We ran DFT (r2SCAN) on the (001) surface of Ag4MnSb2S6 (P21/c) (ending in S over Sb) and found that its computed surface band gap is 1.44 eV.
When a (100) slab of high-barium disilicate (terminated by half a plane of O over half a plane of SiO, half a plane of SiO, half a plane of O and O) is calculated with DFT (r2SCAN), the computed surface band gap is 4.31 eV.
We ran r²SCAN+U on a (01-12) slab of GaCr(BO$_{3}$)$_{2}$ (R-3) (terminated by half a plane of B$_{2}$O$_{2}$ over 2 O) and found that its computed surface band gap is 2.61 eV.
When a (0001) slab of nickel trifluoride (R-3) (terminated by half a plane of Ni over 3 F) is calculated with r²SCAN+U (remark: The electron affinity lies outside the usual range, so it may be wrong), the computed surface band gap is 0.76 eV.
We ran DFT (r2SCAN) on a (102) slab of ordered Hg$_{0.5}$Cd$_{0.25}$Zn$_{0.25}$S (I-42m) (terminated by S over Hg$_{2}$CdZnS$_{2}$) and found that its computed surface band gap is 0.76 eV.
When the (-111) surface of C14H20CuN4O12Zn (P-1) (ending in H over H, O, H2O2, H and C2H) is calculated with r²SCAN+rVV10, the computed surface band gap is 1.29 eV.
We ran DFT (r2SCAN) on the (311) surface of Nd2HgO4 (C2/m) (ending in 0.5 O (out of NdO) over half a plane of Hg, O, NdO0.5 (out of NdO) and NdO) (remark: 4f levels left out) and found that its computed surface band gap is 2.39 eV.
We ran DFT (r2SCAN) on a (100) slab of barium zinc fluoride (Cmc2$_{1}$) (terminated by BaZnF$_{4}$ over BaZnF$_{4}$) and found that its computed surface band gap is 5.13 eV.
When a (011) slab of SbAsO$_{4}$ (P2$_{1}$/m) (terminated by Sb over O and 2 O) is calculated with r²SCAN+rVV10, the computed surface band gap is 3.61 eV.
We ran DFT (r2SCAN) on the (001) surface of MgSeO3·2H2O (P21/c) (ending in O over OH) and found that its computed surface band gap is 4.95 eV.
We ran DFT (r2SCAN) on a (001) slab of InCrO$_{4}$F (C2/m) (terminated by O over Cr) and found that its computed surface band gap is 2.19 eV.
We ran DFT (r2SCAN) on the (131) surface of Na2PdO3 (C2/m) (ending in O over Na2PdO) and found that its computed surface band gap is 0.50 eV.